Simulation summary

| Compound | System | Functional | Remark | Result |
|---|---|---|---|---|
| amorphous SiO2 with 4.1 OH per nm², carrying the product of O-H* + Ru(PhEt)(Et-chd) → O-Ru(PhEt)(Et-chd·H)* | reaction Ru(PhEt)(Et-chd·H)* + H2 → Ru(Et-chd·H)(H2)* + PhEt, 1.45 nm² cell, gas at 10 Pa | transition-state theory on ωB97M-V//r2SCAN+rVV10 | not checked against measurements; a lower path may exist; from a constrained structure, not a true saddle; one patch of a glass that a learned potential made; the precursor's own reaction is doubtful; the slab has a lower form; with estimated vibrations | log10 of the net turnover frequency in s⁻¹ at 150 °C, neglecting competing reactions -21.9; log10 of the net turnover frequency in s⁻¹ at 250 °C, neglecting competing reactions -17.0; log10 of the net turnover frequency in s⁻¹ at 350 °C, neglecting competing reactions -13.7; log10 of the net turnover frequency in s⁻¹ at 450 °C, neglecting competing reactions -11.3 |
| dimerized Si(100)-(2×1) with one terminal Si-F bond per dimer atom | etch step (*Si)2(*SiF)Si• + NF3(g) → (*Si)2(*SiF)SiF + NF2(g) (the dangling bond taking F from NF3), lateral cell size: 1.18 nm² | transition-state theory on RPBE//r2SCAN+rVV10 | r2SCAN+rVV10 missed its lab check on barriers; semilocal DFT tends to lower or remove radicals' barriers | log₁₀ of the barrier-crossing rate (s⁻¹ per free site) from the gas phase at 25 °C and 1 Torr -1.0; log₁₀ of the barrier-crossing rate (s⁻¹ per free site) from the gas phase at 250 °C and 1 Torr 0.7; log₁₀ of the barrier-crossing rate (s⁻¹ per free site) from the gas phase at 600 °C and 1 Torr 1.8 |
| Mg substituting for one Ru atom at a depth of 0.7 Å in Ru(10-10) | - | rev-vdW-DF2 | this method missed its lab check on pure metals | substitution energy E_sub (Mg on the Ru site, elemental solid reference states) -0.48 eV; ΔE_seg (this site minus the equivalent site at 4.6 Å depth) -1.13 eV |
| gas-phase dissociative ionization e⁻ + GeCl(OMe) → Ge(OMe)⁺ + Cl + 2 e⁻ | - | PBE0-D3(BJ)//ωB97X-D3(BJ) | not checked against measurements | thermochemical threshold at 0 K 10.83 eV |